Computed values

| compound | space group | case | theory | calculated energy gap [eV] |
|---|---|---|---|---|
| V6MoMn | Cmmm | - | BEEF-vdW | 0.00 |
| (1 1 0)-oriented Zr4AuIn3 surface | P4/mmm, tetragonal | slab thickness = 6.6 Å | HSE06 hybrid DFT | 0.00 |
| VCoNi2Si5 | Imm2 | (100) surface, 5.7 Å film | r2SCAN meta-GGA | 0.00 |
| Hf2Zr4PtAu3Ni2Al6 | Cm, monoclinic | - | r²SCAN+rVV10 | 0.00 |
| Bi6Se4S2Te3 | Cm, monoclinic | - | HSE06+D3 | 0.97 |
| FeBi2F8 | C2/m | - | HSE06 hybrid DFT | 3.14 |
| (1 0 1)-oriented AgAl6 surface | I4/mmm, tetragonal | slab thickness = 8.6 Å | HSE06 hybrid DFT | 0.00 |
| Ta2Nb | - | (10-10)-oriented film, thickness ≈ 12 Å, indexed as {211} in the underlying cubic cell, Cr substituted for the outermost Ta | r2SCAN meta-GGA | 0.00 |